Relaxed structures from a DFT study of these cases:
- an O vacancy with added H near the interface of amorphous HfO2 on amorphous Al2O3
- an O vacancy near the interface of amorphous HfO2 on amorphous Al2O3

They can include metastable forms and reference structures, such as a clean host or a free molecule. Learned potentials proposed many of the starting structures, and made any amorphous part.

A periodic cell (Al52HHf40O157, charge -1), relaxed in r2SCAN:
250
Lattice="11 0 0 0 11 0 0 0 23.3476" pbc="T T T"
Al 7.771 5.745 0.007
Al 3.306 7.194 0.045
O 0.768 4.538 0.15
Hf 0.043 6.573 0.269
Hf 4.725 2.313 0.436
Hf 1.197 9.531 0.353
O 2.423 0.187 0.533
O 9.688 3.082 0.507
O 3.765 5.493 0.541
O 7.076 7.267 0.636
Hf 8.182 1.837 0.805
Hf 4.495 10.024 1.009
Hf 8.034 8.962 1.118
O 1.73 7.631 1.186
O 9.999 8.211 1.164
O 4.412 7.866 1.358
O 8.597 10.969 1.442
O 7.474 4.994 1.611
O 1.013 1.972 1.682
O 5.063 3.791 1.935
Hf 5.352 5.874 1.889
O 6.288 9.854 1.853
O 4.39 1.173 2.003
O 10.186 5.643 2.022
Hf 0.067 3.786 2.167
O 0.824 9.889 2.339
O 7.01 1.752 2.527
O 3.389 9.959 2.678
Hf 2.357 0.776 2.792
O 1.631 4.439 3.07
Hf 2.866 8.022 3.14
Hf 10.615 8.394 3.155
O 8.416 9.046 3.197
O 3.865 6.298 3.325
Hf 8.418 5.256 3.362
Hf 7.346 10.923 3.426
O 9.544 3.461 3.527
O 6.593 6.474 3.537
Hf 5.287 2.66 3.626
O 1.127 7.245 3.749
O 3.49 1.87 4.151
O 9.396 6.957 4.196
O 9.009 0.593 4.397
O 7.106 3.946 4.358
O 1.268 0.861 4.457
O 4.532 4.258 4.613
Hf 2.617 5.122 4.642
Hf 7.468 7.943 4.811
O 6.407 9.753 4.836
O 6.473 1.508 4.981
O 3.227 8.522 5.023
O 10.727 9.174 4.992
Hf 8.42 2.494 5.087
Hf 10.764 0.123 5.479
O 1.915 3.481 5.585
Hf 5.701 5.54 5.729
O 7.725 6.032 5.813
O 5.766 7.58 5.94
O 4.228 0.213 5.96
Hf 10.54 7.125 6.04
O 10.014 4.976 6.052
O 1.303 6 6.066
Hf 2.683 1.608 6.207
O 10.252 2.047 6.236
Hf 4.617 9.235 6.183
O 8.606 8.539 6.321
O 3.79 5.918 6.455
O 1.404 0.008 6.818
O 8.042 3.156 6.938
Hf 5.713 1.187 6.99
O 4.408 2.792 6.963
Hf 0.614 4.101 7.016
O 7.775 0.788 7.097
O 0.944 8.187 7.289
O 9.917 10.567 7.411
Hf 8.419 5.062 7.488
O 6.238 4.955 7.594
Hf 2.557 6.955 7.695
Hf 7.936 9.833 7.655
O 1.606 2.474 7.815
O 9.749 6.756 7.84
O 5.869 10.206 7.782
O 3.704 8.694 7.992
Hf 9.326 1.69 8.104
Hf 0.635 9.894 8.309
O 3.565 0.768 8.381
O 10.063 3.734 8.442
O 1.542 5.293 8.425
Hf 4.944 3.856 8.737
O 5.989 2.104 8.829
O 7.961 8.607 9.201
O 10.971 0.964 9.341
O 4.166 5.829 9.348
O 8.369 5.447 9.536
Hf 2.113 1.666 9.612
Hf 4.207 10.303 9.605
O 3.227 3.452 9.788
Hf 9.41 7.247 9.804
O 1.979 10.3 9.774
O 8.5 2.369 9.928
O 10.924 8.661 9.882
O 2.228 7.264 9.963
H 5.752 8.561 10.157
Hf 2.201 5.163 10.307
O 0.827 3.697 10.539
Hf 9.645 4.067 10.503
O 5.998 10.915 10.452
Hf 6.708 1.824 10.697
O 5.892 3.811 10.672
Hf 4.474 7.155 10.829
O 3.644 0.945 10.943
O 10.565 5.969 10.987
Hf 7.493 9.645 10.963
Hf 10.153 0.663 11.22
O 3.635 8.96 11.199
Hf 1.493 8.855 11.304
O 8.524 7.891 11.529
O 1.243 1.357 11.591
O 8.139 0.486 11.841
O 6.172 6.502 11.902
O 10.104 2.592 11.955
O 8.301 4.445 12.046
Al 6.561 4.734 12.006
O 3.281 5.954 12.003
O 10.922 10.039 12.14
Al 0.836 3.047 12.204
Al 2.817 1.083 12.532
O 6.536 2.207 12.726
Al 10.766 6.22 12.748
O 1.145 7.383 12.803
Al 7.513 7.37 12.92
O 6.957 9.152 12.946
O 0.613 4.671 13.073
O 2.123 10.411 13.191
O 2.294 2.845 13.257
Al 8.167 1.413 13.427
O 4.28 0.623 13.546
O 9.114 6.327 13.563
Al 2.776 6.616 13.618
O 9.827 0.724 13.734
O 6.608 4.651 13.82
Al 0.355 10.678 13.876
Al 8.397 4.588 13.958
O 3.571 8.202 13.966
Al 5.618 1.58 14.098
Al 3.609 10.024 14.213
O 8.722 2.874 14.329
O 7.014 0.532 14.547
O 4.393 5.882 14.468
Al 1.568 4.049 14.617
Al 6.873 9.756 14.61
O 6.783 7.314 14.684
O 0.893 1.208 14.889
Al 10.276 2.12 14.962
O 1.96 5.817 15.033
Al 4.934 7.554 14.989
Al 5.41 4.62 15.096
O 5.218 9.506 15.248
O 10.857 9.644 15.225
O 5.245 2.81 15.35
O 10.909 3.798 15.383
O 8.243 9.196 15.598
O 3.126 10.829 15.734
O 8.449 5.214 15.789
O 2.475 3.2 15.939
Al 8.229 7.314 15.854
Al 2.248 1.356 15.996
O 10 7.084 16.2
Al 9.345 10.416 16.349
O 9.685 1.215 16.355
Al 10.277 5.185 16.425
Al 0.074 8.455 16.506
O 4.335 7.365 16.65
Al 2.291 6.258 16.775
O 5.873 4.898 16.851
Al 4.372 10.315 16.972
Al 5.531 2.405 17.123
O 1.652 7.927 17.134
O 5.32 0.736 17.343
O 7.273 2.858 17.346
Al 7.655 4.672 17.313
O 0.749 5.524 17.349
O 7.378 7.186 17.456
Al 8.53 1.658 17.571
O 10.356 9.688 17.64
O 8.028 10.983 17.601
O 2.501 1.56 17.714
Al 2.566 3.396 17.747
Al 5.635 7.634 17.789
O 9.619 4.388 17.934
O 3.216 5.184 17.859
O 5.539 9.349 18.005
O 2.976 10.084 18.172
O 4.432 3.177 18.383
Al 4.924 4.991 18.427
Al 2.142 8.667 18.672
Al 6.87 10.278 18.683
O 1.199 3.555 18.932
Al 0.188 5.056 19.022
O 9.16 2.06 19.136
O 7.64 5.144 19.05
Al 2.707 0.523 19.224
O 5.337 6.596 19.15
Al 10.711 10.382 19.24
Al 8.024 6.998 19.252
O 0.875 0.647 19.538
O 9.743 6.911 19.506
O 7.658 8.886 19.491
Al 8.842 3.857 19.579
O 0.709 8.998 19.674
O 3.083 7.935 19.936
O 1.136 6.27 19.964
O 6.717 0.452 20.083
Al 1.022 2.32 20.191
O 2.776 2.011 20.262
O 5.368 4.456 20.251
Al 3.994 3.235 20.382
O 9.469 10.781 20.401
Al 8.284 1.29 20.529
O 10.291 4.246 20.543
Al 0.022 7.573 20.465
O 3.791 10.663 20.525
O 7.854 3.06 20.844
Al 2.708 6.335 20.791
Al 5.737 6.113 20.973
O 7.275 7.004 20.979
O 3.003 4.556 21.127
Al 3.993 8.908 21.145
Al 7.261 8.74 21.203
Al 5.296 0.326 21.254
O 5.086 2.264 21.412
O 5.677 9.401 21.518
Al 6.407 3.511 21.634
O 4.34 6.992 21.716
O 0.511 2.436 21.906
O 0.065 8.11 22.177
Al 9.538 10.628 22.156
O 8.479 1.022 22.298
Al 10.393 3.892 22.359
O 6.414 5.119 22.392
O 1.952 6.383 22.432
O 8.377 9.314 22.451
O 9.439 5.556 22.733
O 3.129 8.991 22.785
Al 2.525 4.599 22.91
O 0.078 10.973 22.892
O 5.176 0.406 23.038
O 2.856 2.832 23.231
Al 1.373 1.587 23.293
O 6.649 2.75 23.28

A periodic cell (Al52HHf40O157, charge -1), relaxed in r2SCAN:
250
Lattice="11 0 0 0 11 0 0 0 23.3476" pbc="T T T"
Al 7.759 5.756 0.024
Al 3.293 7.205 0.041
O 0.757 4.551 0.154
Hf 0.024 6.58 0.281
Hf 1.185 9.543 0.337
Hf 4.718 2.335 0.441
O 2.414 0.197 0.523
O 9.678 3.091 0.508
O 3.755 5.507 0.539
O 7.036 7.268 0.656
Hf 8.17 1.845 0.812
Hf 4.468 10.041 1.007
Hf 7.998 8.97 1.121
O 1.713 7.644 1.181
O 9.95 8.198 1.168
O 4.387 7.883 1.36
O 8.571 10.971 1.44
O 7.459 5.006 1.626
O 1.005 1.984 1.678
O 5.048 3.81 1.94
Hf 5.34 5.893 1.896
O 6.254 9.867 1.867
O 4.36 1.195 2.006
O 10.172 5.642 2.028
Hf 0.045 3.79 2.173
O 0.791 9.905 2.317
O 6.976 1.758 2.516
O 3.358 9.969 2.675
Hf 2.336 0.789 2.795
O 1.607 4.442 3.083
Hf 2.839 8.027 3.125
Hf 10.585 8.426 3.147
O 8.377 9.058 3.203
O 3.836 6.303 3.319
Hf 8.399 5.257 3.378
Hf 7.311 10.934 3.433
O 9.514 3.454 3.52
Hf 5.26 2.667 3.627
O 6.564 6.478 3.563
O 1.093 7.278 3.738
O 3.477 1.861 4.169
O 9.365 6.968 4.184
O 8.985 0.614 4.369
O 1.232 0.88 4.444
O 7.088 3.953 4.377
O 4.516 4.265 4.623
Hf 2.607 5.122 4.648
Hf 7.456 7.954 4.833
O 6.402 9.767 4.883
O 6.441 1.512 4.961
O 3.213 8.531 5.011
O 10.678 9.198 4.979
Hf 8.392 2.494 5.095
Hf 10.73 0.141 5.463
O 1.922 3.479 5.599
Hf 5.68 5.55 5.744
O 7.712 6.038 5.829
O 4.222 0.205 5.973
O 9.975 4.949 6.023
O 1.256 6.005 6.044
Hf 10.477 7.124 6.023
O 5.762 7.592 5.975
Hf 2.667 1.601 6.232
O 10.219 2.052 6.231
Hf 4.586 9.226 6.18
O 3.763 5.956 6.433
O 8.605 8.518 6.351
O 1.367 0.007 6.793
O 7.746 0.771 7.013
Hf 5.695 1.186 6.987
O 4.422 2.795 6.985
O 8.007 3.136 6.968
Hf 0.592 4.096 7.003
O 0.875 8.205 7.243
O 9.868 10.586 7.415
Hf 8.406 5.046 7.492
O 6.223 4.951 7.601
Hf 2.467 6.97 7.648
Hf 7.878 9.847 7.67
O 1.556 2.456 7.813
O 9.768 6.701 7.845
O 5.822 10.234 7.894
O 3.631 8.712 7.958
Hf 9.283 1.679 8.093
Hf 0.591 9.904 8.283
O 3.49 0.772 8.356
O 10.071 3.74 8.434
O 1.62 5.228 8.374
Hf 4.976 3.831 8.776
O 5.957 2.018 8.872
O 7.911 8.519 9.169
O 10.923 0.925 9.361
O 4.237 5.832 9.427
O 8.365 5.424 9.543
Hf 4.12 10.238 9.55
Hf 2.087 1.683 9.615
O 1.95 10.254 9.748
O 3.253 3.437 9.778
O 2.057 7.237 9.835
Hf 9.397 7.223 9.788
O 8.536 2.421 9.896
O 10.841 8.704 9.852
Hf 2.27 5.2 10.283
Hf 9.684 4.075 10.5
O 0.876 3.725 10.554
Hf 6.815 1.816 10.678
O 5.967 3.783 10.669
Hf 4.675 7.176 10.846
O 3.555 0.916 10.929
Hf 7.399 9.487 10.904
O 5.778 10.938 10.86
O 10.55 5.983 11.002
O 3.589 8.883 11.138
Hf 1.467 8.76 11.22
Hf 10.184 0.629 11.267
O 8.524 7.878 11.526
O 1.217 1.353 11.613
H 5.237 0.047 11.675
O 8.167 0.494 11.818
O 10.121 2.586 11.936
Al 6.611 4.662 12.046
O 3.284 6.038 11.966
O 6.239 6.438 11.951
O 8.352 4.432 12.078
Al 0.849 3.057 12.21
O 10.985 10.009 12.152
Al 2.796 1.07 12.541
O 6.573 2.216 12.717
Al 10.77 6.215 12.759
O 1.143 7.378 12.806
Al 7.553 7.35 12.952
O 6.965 9.118 12.959
O 0.613 4.665 13.094
O 2.306 2.83 13.27
O 2.158 10.465 13.275
O 4.389 0.562 13.424
Al 8.205 1.402 13.412
O 9.126 6.333 13.585
Al 2.783 6.64 13.597
O 9.88 0.723 13.708
O 6.638 4.606 13.859
Al 0.396 10.663 13.896
Al 8.43 4.572 13.987
O 3.597 8.212 13.969
Al 5.659 1.572 14.086
Al 3.658 10.033 14.223
O 8.755 2.854 14.336
O 4.414 5.865 14.444
O 7.048 0.52 14.536
Al 1.576 4.072 14.63
Al 6.896 9.743 14.61
O 6.798 7.291 14.705
O 0.907 1.209 14.934
Al 10.303 2.115 14.977
O 1.985 5.838 15.029
Al 4.951 7.534 14.985
Al 5.412 4.596 15.105
O 10.87 9.641 15.242
O 5.244 9.498 15.262
O 5.25 2.763 15.367
O 10.925 3.801 15.403
O 8.257 9.189 15.609
O 3.251 10.945 15.714
O 8.474 5.204 15.805
O 2.499 3.234 15.947
Al 8.24 7.312 15.87
Al 2.275 1.401 16.003
O 10.009 7.083 16.221
O 9.692 1.207 16.355
Al 10.301 5.193 16.444
Al 9.351 10.411 16.37
Al 0.082 8.453 16.522
O 4.322 7.33 16.639
Al 2.339 6.28 16.776
O 5.877 4.885 16.853
Al 4.393 10.342 16.993
O 1.666 7.939 17.14
Al 5.556 2.391 17.153
O 7.295 2.864 17.35
Al 7.66 4.682 17.32
O 0.786 5.532 17.347
O 5.4 0.713 17.456
O 7.371 7.181 17.457
Al 8.55 1.661 17.579
O 8.042 10.988 17.611
O 2.532 1.585 17.72
O 10.364 9.684 17.657
Al 2.582 3.421 17.758
Al 5.624 7.624 17.782
O 3.235 5.19 17.882
O 9.651 4.413 17.96
O 5.512 9.331 18.001
O 2.963 10.109 18.147
O 4.453 3.176 18.392
Al 4.942 4.985 18.443
Al 2.143 8.688 18.675
Al 6.815 10.331 18.657
O 1.213 3.561 18.939
Al 0.21 5.058 19.02
O 9.17 2.074 19.145
O 7.645 5.154 19.053
Al 2.706 0.539 19.225
O 5.341 6.596 19.151
Al 8.008 7.031 19.256
Al 10.71 10.392 19.253
O 0.873 0.665 19.527
O 9.722 6.973 19.522
O 7.612 8.921 19.473
Al 8.853 3.876 19.59
O 0.724 9.02 19.694
O 3.092 7.947 19.925
O 1.127 6.292 19.962
O 6.712 0.471 20.096
Al 1.02 2.33 20.198
O 2.774 2.018 20.275
O 5.367 4.465 20.261
Al 3.991 3.245 20.398
O 9.467 10.79 20.412
Al 8.283 1.301 20.535
Al 0.017 7.596 20.476
O 3.792 10.673 20.512
O 10.301 4.266 20.552
O 7.86 3.075 20.849
Al 2.703 6.349 20.787
Al 5.734 6.128 20.98
O 7.261 7.033 20.977
O 2.995 4.569 21.126
Al 3.99 8.919 21.144
Al 7.246 8.772 21.187
Al 5.29 0.341 21.264
O 5.084 2.278 21.422
O 5.664 9.421 21.536
Al 6.41 3.523 21.64
O 4.333 7.005 21.715
O 0.504 2.446 21.909
O 0.06 8.132 22.191
Al 9.52 10.635 22.168
O 8.465 1.033 22.304
Al 10.386 3.904 22.365
O 6.414 5.134 22.392
O 1.941 6.396 22.427
O 8.355 9.323 22.455
O 9.424 5.569 22.741
O 3.117 9.002 22.777
Al 2.513 4.614 22.91
O 0.063 10.988 22.894
O 5.165 0.425 23.047
O 2.849 2.848 23.229
Al 1.368 1.601 23.293
O 6.644 2.769 23.286

A periodic cell (Al52HHf40O157, charge -1), relaxed in r2SCAN:
250
Lattice="11 0 0 0 11 0 0 0 23.3476" pbc="T T T"
Al 7.766 5.749 0.021
Al 3.299 7.205 0.044
O 0.764 4.549 0.155
Hf 0.036 6.581 0.271
Hf 4.724 2.328 0.44
Hf 1.189 9.541 0.356
O 2.417 0.196 0.537
O 9.682 3.094 0.514
O 3.76 5.506 0.542
O 7.065 7.269 0.647
Hf 8.178 1.845 0.806
Hf 4.487 10.038 1.011
Hf 8.026 8.966 1.123
O 1.726 7.638 1.181
O 9.994 8.22 1.163
O 4.404 7.881 1.357
O 8.59 10.974 1.441
O 7.471 5 1.623
O 1.008 1.982 1.687
O 6.281 9.863 1.85
O 5.059 3.808 1.933
Hf 5.346 5.891 1.893
O 4.38 1.191 2.006
O 10.184 5.656 2.028
Hf 0.06 3.796 2.172
O 0.825 9.882 2.343
O 6.994 1.761 2.508
O 3.389 9.974 2.683
Hf 2.354 0.791 2.801
O 1.626 4.439 3.078
Hf 2.855 8.033 3.124
Hf 10.612 8.384 3.156
O 8.407 9.047 3.197
O 3.855 6.312 3.319
Hf 8.406 5.256 3.377
Hf 7.341 10.936 3.416
O 9.539 3.465 3.53
Hf 5.278 2.679 3.622
O 6.583 6.478 3.551
O 1.127 7.237 3.736
O 3.484 1.889 4.155
O 9.385 6.959 4.2
O 9.015 0.602 4.369
O 7.103 3.946 4.371
O 1.264 0.866 4.462
O 4.525 4.279 4.61
Hf 2.604 5.145 4.645
Hf 7.467 7.954 4.821
O 6.397 9.759 4.824
O 6.473 1.506 4.944
O 3.209 8.527 5.011
O 10.718 9.173 4.984
Hf 8.429 2.487 5.092
Hf 10.754 0.124 5.475
O 1.92 3.502 5.604
Hf 5.689 5.553 5.734
O 7.721 6.037 5.824
O 4.224 0.225 5.947
O 5.767 7.593 5.949
O 9.999 4.964 6.053
O 1.278 6.02 6.067
Hf 10.495 7.13 6.052
Hf 4.609 9.246 6.144
Hf 2.681 1.623 6.222
O 10.244 2.04 6.234
O 8.608 8.538 6.337
O 3.776 5.95 6.444
O 1.399 0.013 6.816
Hf 5.737 1.19 6.939
O 7.789 0.764 7.005
O 4.426 2.789 6.952
O 8.03 3.136 6.952
Hf 0.612 4.115 7.029
O 0.899 8.201 7.282
O 9.914 10.559 7.413
Hf 8.409 5.045 7.491
O 6.233 4.944 7.589
Hf 2.521 6.995 7.665
Hf 7.923 9.842 7.683
O 1.586 2.48 7.825
O 5.85 10.233 7.783
O 9.736 6.733 7.855
O 3.663 8.737 7.933
Hf 9.302 1.669 8.104
Hf 0.64 9.912 8.303
O 3.518 0.795 8.359
O 10.067 3.733 8.447
O 1.573 5.305 8.422
Hf 4.978 3.811 8.739
O 6.026 2.057 8.795
O 7.873 8.533 9.19
O 10.965 0.93 9.355
O 4.246 5.798 9.374
O 8.352 5.42 9.546
Hf 4.202 10.302 9.504
Hf 2.1 1.694 9.637
O 3.246 3.456 9.779
Hf 9.358 7.224 9.81
O 1.994 10.223 9.796
O 8.53 2.367 9.935
O 2.246 7.305 9.914
O 10.869 8.663 9.872
Hf 2.257 5.197 10.298
Hf 9.657 4.061 10.504
O 5.891 10.905 10.495
O 0.867 3.718 10.555
Hf 6.73 1.746 10.672
O 5.926 3.75 10.652
Hf 4.687 7.077 10.802
O 3.591 0.929 10.942
Hf 7.338 9.514 10.934
O 10.55 5.979 10.994
Hf 10.11 0.661 11.227
Hf 1.379 8.813 11.273
O 3.636 8.925 11.291
O 8.496 7.863 11.543
O 1.215 1.348 11.611
O 8.1 0.488 11.839
O 10.113 2.587 11.949
O 6.222 6.374 11.92
O 3.293 6.02 11.984
H 4.16 9.358 11.978
O 8.335 4.419 12.08
Al 6.585 4.576 12.055
O 10.908 10.029 12.141
Al 0.841 3.05 12.211
Al 2.793 1.075 12.541
O 6.52 2.253 12.713
Al 10.754 6.208 12.755
O 1.128 7.38 12.808
Al 7.515 7.324 12.946
O 6.903 9.101 12.97
O 0.604 4.666 13.087
O 2.115 10.425 13.241
O 2.294 2.84 13.27
Al 8.157 1.417 13.416
O 4.286 0.594 13.535
O 9.113 6.322 13.585
Al 2.784 6.636 13.605
O 9.825 0.727 13.72
O 6.625 4.626 13.867
Al 0.345 10.682 13.882
Al 8.414 4.583 13.989
O 3.583 8.232 13.972
Al 5.606 1.593 14.082
O 8.718 2.862 14.341
Al 3.584 10.051 14.295
O 6.997 0.537 14.526
O 4.398 5.893 14.462
Al 1.557 4.066 14.626
Al 6.857 9.762 14.612
O 6.776 7.288 14.711
O 0.878 1.215 14.91
Al 10.268 2.122 14.968
O 1.968 5.835 15.03
Al 4.937 7.558 15.004
Al 5.401 4.623 15.11
O 10.843 9.649 15.231
O 5.21 9.519 15.289
O 5.223 2.803 15.357
O 10.897 3.808 15.392
O 8.227 9.203 15.6
O 8.454 5.213 15.811
O 3.133 10.88 15.781
Al 8.219 7.323 15.873
Al 2.225 1.388 16.022
O 2.46 3.222 15.954
O 9.989 7.095 16.218
O 9.67 1.214 16.355
Al 10.274 5.194 16.441
Al 9.332 10.418 16.357
Al 0.066 8.463 16.516
O 4.322 7.363 16.659
Al 2.297 6.274 16.777
O 5.864 4.898 16.861
Al 4.372 10.338 17.016
Al 5.524 2.413 17.134
O 1.65 7.943 17.136
O 7.268 2.864 17.348
Al 7.647 4.674 17.323
O 0.752 5.538 17.35
O 5.333 0.745 17.394
O 7.364 7.197 17.469
Al 8.521 1.66 17.576
O 10.349 9.698 17.648
O 8.018 10.986 17.606
O 2.492 1.583 17.736
Al 2.559 3.419 17.763
Al 5.621 7.641 17.802
O 3.213 5.199 17.869
O 9.627 4.399 17.952
O 5.521 9.352 18.035
O 2.961 10.101 18.188
O 4.425 3.188 18.394
Al 4.919 4.997 18.441
Al 2.132 8.679 18.681
Al 6.858 10.291 18.694
O 1.195 3.573 18.945
Al 0.182 5.072 19.027
O 9.154 2.067 19.138
O 7.636 5.151 19.055
Al 2.694 0.54 19.243
O 5.327 6.601 19.161
Al 10.703 10.396 19.247
Al 8.018 7.009 19.26
O 0.863 0.664 19.549
O 9.738 6.918 19.51
O 7.655 8.899 19.496
Al 8.844 3.866 19.587
O 0.701 9.011 19.68
O 3.08 7.949 19.939
O 1.133 6.286 19.964
O 6.714 0.462 20.093
Al 1.011 2.338 20.203
O 2.764 2.024 20.281
O 5.366 4.464 20.259
Al 3.988 3.244 20.393
O 9.461 10.79 20.407
Al 8.281 1.299 20.535
Al 0.015 7.584 20.47
O 3.785 10.678 20.534
O 10.29 4.253 20.553
O 7.853 3.069 20.848
Al 2.704 6.348 20.793
Al 5.731 6.122 20.984
O 7.267 7.015 20.981
O 2.999 4.569 21.13
Al 3.987 8.922 21.15
Al 7.254 8.751 21.207
Al 5.292 0.339 21.262
O 5.083 2.273 21.415
O 5.671 9.412 21.523
Al 6.405 3.521 21.637
O 4.335 7.004 21.72
O 0.504 2.445 21.918
O 0.057 8.119 22.179
Al 9.529 10.634 22.163
O 8.473 1.03 22.302
Al 10.388 3.901 22.369
O 6.411 5.13 22.398
O 1.945 6.393 22.431
O 8.37 9.319 22.455
O 9.432 5.565 22.739
O 3.121 9.003 22.785
Al 2.52 4.611 22.914
O 0.069 10.981 22.897
O 5.173 0.419 23.044
O 2.854 2.845 23.234
Al 1.373 1.6 23.301
O 6.648 2.763 23.28
